Simulation summary

Task: estimate the r²SCAN+D3(BJ)-ATM result for rutile-type iridium oxide (+2.25% shear strain between [100] and [001]).
Answer: density of states within about 0.2 eV of the Fermi level 0.477 states/eV per atom, energy relative to the unstrained cell 1.946 meV/atom and shear stress 2.619 GPa

Task: estimate the DFT-PBEsol result for Cu3Si2 (C2/m) (on the lattice of Cu3Ga2).
Answer: density of states within about 0.2 eV of the Fermi level 0.322 states/eV per atom, Drude plasma energy (mean over directions) 7.425 eV and resistivity times mean free path, ρλ (mean over directions) 8.423 10⁻¹⁶ Ω m²

Q: What does optB88-vdW give for Hf3Pt2Au (P4/mmm)?
A: The density of states within about 0.2 eV of the Fermi level is 0.831 states/eV per atom.

Q: What does DFT-r2SCAN give for La2PtPdP2 (P-6m2) (-1% biaxial strain in the (0001) plane)?
A: The density of states within about 0.2 eV of the Fermi level is 0.330 states/eV per atom, the energy relative to the unstrained cell is 3.677 meV/atom and the mean in-plane stress, positive in tension is -2.562 GPa.

Q: What does PBEsol+SOC give for silver indium telluride (AgInTe2) (R3m)?
A: The density of states within about 0.2 eV of the Fermi level is 0.171 states/eV per atom and the mean Fermi velocity is 2.955 10⁵ m/s.

Q: What does LDA (VWN) give for Sc2CH2 (P-3m1) (+1% biaxial strain in the (0001) plane)?
A: The density of states within about 0.2 eV of the Fermi level is 0.154 states/eV per atom.

Q: What does DFT-PBEsol give for CaCo2Si2 (I4/mmm) (+3% uniaxial strain along [110])?
A: The density of states within about 0.2 eV of the Fermi level is 0.504 states/eV per atom, the energy relative to the unstrained cell is 9.316 meV/atom and the uniaxial stress, positive in tension is 6.407 GPa.

Q: What does DFT-PBEsol give for InAlPSb (R3m) (-3.6% biaxial strain in the (0001) plane)?
A: The density of states within about 0.2 eV of the Fermi level is 0.188 states/eV per atom, the mean Fermi velocity is 4.656 10⁵ m/s, the energy relative to the unstrained cell is 22.61 meV/atom and the mean in-plane stress, positive in tension is -3.423 GPa.

Task: estimate the DFT-r2SCAN result for Ag2Ni3In (R-3m) (on the lattice of Mg2Ni3In).
Answer: density of states within about 0.2 eV of the Fermi level 0.737 states/eV per atom, Drude plasma energy (mean over directions) 3.853 eV, Drude plasma energy (in the basal plane) 3.707 eV, Drude plasma energy (along c) 4.128 eV, resistivity times mean free path, ρλ (mean over directions) 11.87 10⁻¹⁶ Ω m² and resistivity times mean free path, ρλ (in the basal plane) 11.95 10⁻¹⁶ Ω m²

Task: estimate the r²SCAN+rVV10 result for Al4AsS3 (I4/mmm) (+3.6% uniaxial strain along [001], other dimensions held).
Answer: density of states within about 0.2 eV of the Fermi level 0.312 states/eV per atom, energy relative to the unstrained cell 8.813 meV/atom and uniaxial stress, positive in tension 4.191 GPa

Task: estimate the HISS result for Ga3Sn (Pm-3m) (remark: doubtful).
Answer: density of states within about 0.2 eV of the Fermi level 0.347 states/eV per atom and mean Fermi velocity 12.96 10⁵ m/s

Task: estimate the PBEsol+SOC result for TiGe (P2_13).
Answer: density of states within about 0.2 eV of the Fermi level 0.974 states/eV per atom

Q: What does OFR2 give for IrCu2Al4 (Cmmm)?
A: The density of states within about 0.2 eV of the Fermi level is 0.239 states/eV per atom.

Q: What does LAK give for B2 ruthenium aluminide (+4.5% shear strain between [001] and [110])?
A: The density of states within about 0.2 eV of the Fermi level is 0.781 states/eV per atom, the mean Fermi velocity is 5.605 10⁵ m/s, the energy relative to the unstrained cell is 10.90 meV/atom and the shear stress is 5.700 GPa.

Task: estimate the DFT-PBEsol result for Mg4PdAg2 (R-3m).
Answer: density of states within about 0.2 eV of the Fermi level 0.373 states/eV per atom, shear modulus (Hill average) 27.04 GPa, Young's modulus (Hill average) 71.21 GPa, elastic constant C11 104.7 GPa, elastic constant C12 52.86 GPa and elastic constant C13 43.11 GPa

Task: estimate the revTPSS result for L12 NiAu3 (Pm-3m).
Answer: density of states within about 0.2 eV of the Fermi level 0.701 states/eV per atom and energy relative to the P4/mmm structure 51.52 meV/atom

Task: estimate the DFT-r2SCAN result for Co2NiCdN (P4/mmm) (on the lattice of Co2NiZnN).
Answer: density of states within about 0.2 eV of the Fermi level 0.478 states/eV per atom, spin polarisation near the Fermi level -60.52 % and largest spin moment on one atom 1.324 μB

Q: What does WC give for ScRhZn2 (I4/mmm) (on the lattice of ScRhCu2)?
A: The density of states within about 0.2 eV of the Fermi level is 0.266 states/eV per atom and the mean Fermi velocity is 7.635 10⁵ m/s.

Task: estimate the r²SCAN+rVV10 result for Nb5Ni (Cmmm) (at 20 GPa).
Answer: density of states within about 0.2 eV of the Fermi level 0.848 states/eV per atom

Task: estimate the optB88-vdW result for Mg2Y3Ag (P4/mmm).
Answer: density of states within about 0.2 eV of the Fermi level 1.037 states/eV per atom

Q: What does BEEF-vdW give for TiRuAuPt (Pmmm)?
A: The density of states within about 0.2 eV of the Fermi level is 0.762 states/eV per atom and the mean Fermi velocity is 3.002 10⁵ m/s.

Q: What does rev-vdW-DF2 give for Nb3C2 (P-3m1)?
A: The density of states within about 0.2 eV of the Fermi level is 0.571 states/eV per atom.

Task: estimate the PBEsol+SOC result for Sr2LaCu (P4mm).
Answer: density of states within about 0.2 eV of the Fermi level 1.310 states/eV per atom

Task: estimate the DFT-PBEsol result for TaRhPt (Imm2).
Answer: density of states within about 0.2 eV of the Fermi level 0.669 states/eV per atom, mean Fermi velocity 4.657 10⁵ m/s, shear modulus (Hill average) 104.7 GPa, Young's modulus (Hill average) 278.6 GPa, Drude plasma energy (mean over directions) 5.498 eV and resistivity times mean free path, ρλ (mean over directions) 8.995 10⁻¹⁶ Ω m²

Task: estimate the optB88-vdW result for NbPS (Immm).
Answer: density of states within about 0.2 eV of the Fermi level 0.655 states/eV per atom

Q: What does DFT-r2SCAN give for Mg6Ag2Pd (P-3m1)?
A: The density of states within about 0.2 eV of the Fermi level is 0.289 states/eV per atom.

Task: estimate the WC result for L12 MnPt3 (Pm-3m) (-0.8% biaxial strain in the (110) plane).
Answer: density of states within about 0.2 eV of the Fermi level 0.811 states/eV per atom, mean Fermi velocity 4.084 10⁵ m/s, spin polarisation near the Fermi level 26.10 % and largest spin moment on one atom 3.762 μB
In the lab, unstrained MnPt3 (Cu3Au type, Pm-3m) shows an ordered moment of 3.6 μB (for Mn, 77 K, atomically ordered).

Q: What does TM give for tantalum monoboride (TaB) (Cmcm)?
A: The density of states within about 0.2 eV of the Fermi level is 0.211 states/eV per atom and the mean Fermi velocity is 6.567 10⁵ m/s.

Q: What does DFT (LDA) give for L12 titanium trialuminide (Pm-3m) (-0.5% uniaxial strain along [110])?
A: The density of states within about 0.2 eV of the Fermi level is 0.577 states/eV per atom, the mean Fermi velocity is 5.251 10⁵ m/s, the energy relative to the unstrained cell is 0.242 meV/atom and the uniaxial stress, positive in tension is -1.069 GPa.

Q: What does r²SCAN+D3(BJ) give for VMoNbS6 (Cm) (-2% biaxial strain in the (001) plane)?
A: The density of states within about 0.2 eV of the Fermi level is 0.225 states/eV per atom, the energy relative to the unstrained cell is 12.02 meV/atom and the mean in-plane stress, positive in tension is -5.609 GPa.

Q: What does DFT (LDA) give for MgIr3 (Imm2) (at 3 GPa)?
A: The density of states within about 0.2 eV of the Fermi level is 0.467 states/eV per atom and the mean Fermi velocity is 5.566 10⁵ m/s.

Q: What does DFT-r2SCAN give for Zr3NiO (Cmcm) (-0.75% biaxial strain in the (010) plane)?
A: The density of states within about 0.2 eV of the Fermi level is 0.662 states/eV per atom, the energy relative to the unstrained cell is 1.652 meV/atom and the mean in-plane stress, positive in tension is -2.278 GPa.